[r2SCAN] In₂Te₅ (I4/m): formation enthalpy = -0.33 eV atom⁻¹; vs observed: In2Te5 (phase not stated): formation enthalpy = -175.3 kJ/mol, or -0.2596 eV/atom (298.15 K)
[r2SCAN] RhTaZr₂ (P4/mmm): formation enthalpy = -0.39 eV atom⁻¹
[MS2] CoRuSc₂ (Fm3̄m): formation enthalpy = -0.47 eV atom⁻¹
[rMS-RPBEl] Al₄Fe₆MnHf (C2/m) (remark: doubtful: it includes the strain energy of another functional's geometry): formation enthalpy = -0.22 eV atom⁻¹
[LDA] HgMg₃O₄ (P4/nmm) (remark: doubtful: it includes the strain energy of another functional's geometry): formation enthalpy = -2.39 eV atom⁻¹
[HSE06] PtSnS (Pca21) (remark: doubtful: it includes the strain energy of another functional's geometry): formation enthalpy = -0.69 eV atom⁻¹
[SevenNet-l3i5 (machine-learned potential)] CoTiGe₂Si₂ (R3m): formation enthalpy = -0.28 eV atom⁻¹
[HSE06] AlGa₃N₄ (R3m): formation enthalpy = -0.78 eV atom⁻¹